DFT results

Compound, System, Method, Remark, Energy of mixing from MoSTe and MoSeTe as such sheets [meV/atom]
Mo3Se2STe3, sheet, r2SCAN, doubtful: it includes the strain energy of another functional's geometry, 3.143
Mo4SeS3Te4, sheet, PET-OMAD-S (machine-learned potential), doubtful: the cell and its end members may not have kept one structure, -1.599
Mo4Se3STe4, isolated sheet, HSE06, doubtful: it includes the strain energy of another functional's geometry, -2.002